{"compound": "gallium substitution for indium at the TiN(001)/InP(001) interface", "system": "1.43 × 10¹⁴ atoms per square centimeter", "method": "hybrid DFT (HSE06)", "remark": "the Fermi level reaches a band edge; a coarse k-mesh; an idealized interface; the same calculation in r2SCAN failed its lab check on Si and Ge", "Schottky barrier height change for electrons relative to the clean interface [eV]": 0.02}
{"compound": "interstitial H at the C54-TiSi2(010)/Si(001) interface", "system": "1.35 × 10¹⁴ atoms per square centimeter", "method": "hybrid DFT (HSE06)", "remark": "an idealized interface; the same calculation in r2SCAN failed its lab check", "Schottky barrier height change for electrons relative to the clean interface [eV]": -0.04}
{"compound": "N_C at the Ti3SiC2(0001)/4H-SiC(0001) interface", "system": "3.05 × 10¹⁴ atoms per square centimeter", "method": "hybrid DFT (HSE06)", "remark": "an idealized interface; the same calculation in r2SCAN failed its lab check on Si and Ge", "Schottky barrier height change for electrons relative to the clean interface [eV]": -0.16}